formula & symmetry & system & theory & remark & result \\
\hline
cubic Fr$_{3}$FeF$_{6}$(110) & Fm-3m & 6.8 Å film & DFT (r2SCAN) & - & E$_{vac}$ − E$_{CBM}$ 2.54 eV \\
ZrP2O6F2 & P-3m1 & sheet, 2 layers & DFT-PBEsol & - & E$_{vac}$ − E$_{CBM}$ 3.71 eV \\
monoclinic CrFe$_{8}$Ge$_{3}$ & C2 & close pair & DFT-PBEsol & - & cell length a 9.699 Å; lattice parameter b 8.769 Å; c 6.540 Å; shortest Cr–Cr distance 2.381 Å \\
Y2SiS & I41/amd & - & DFT (r2SCAN) & - & bulk modulus B$_{0}$ 78 GPa \\
Mg3MoO6 & R3 & neutral Mo vacancy, 70-atom cell & DFT-PBEsol & - & average outward relaxation of the first-neighbor shell around the defect 0.302 Å; largest host-atom relaxation distance 0.367 Å \\
triclinic potassium tribromide(001) & P-1 & 21.0 Å film & DFT-PBEsol & - & average nearest-neighbor distance ⟨d$_{NN}$⟩ 2.733 Å; film thickness (nucleus to nucleus) 19.94 Å; min. internuclear distance 2.525 Å \\
tetragonal Sr$_{4}$Mg$_{3}$Al & P4/mmm & neutral point defect V$_{Mg}$ (14-fold site), 32-atom cell, from the pure elements & AM05 & doubtful: it includes the strain energy of another functional's geometry & defect formation energy 1.04 eV \\
HgTeSe$_{2}$ & - & point defect As$_{Se}$ in a sheet, 1 in 24 & DFT (LDA) & doubtful: it includes the strain energy of another functional's geometry & energy of substitution 1.86 eV \\
As2S2Se & P21/c & sheet, 2 layers & rVV10 & - & theoretical smallest valence-to-conduction band gap at the same k-point 1.500 eV \\
monoclinic Au$_{7}$Ag$_{2}$In$_{2}$ & C2/m & - & PET-OMAD-S (machine-learned potential) & - & ΔH$_{f}$ -0.05 eV per atom \\
Hf6CN5 & Cmmm & (010) surface, 13.6 Å film & DFT-PBEsol & - & density of electronic states g(E) within roughly 0.2 eV on either side of the Fermi level 0.261 states/eV per atom \\
trigonal SnSi$_{4}$C$_{5}$ & P3m1 & point defect Ga$_{Si}$ (site 1 of 4), 1 in 16 & MACE-MPA-0 (machine-learned potential) & - & energy of substitution 1.13 eV \\